First-principles data

Rb2K2HgP2 (space group R-3m) by LDA (remark: doubtful: it includes the strain energy of another functional's geometry) → formation energy from the elements -0.4 eV atom⁻¹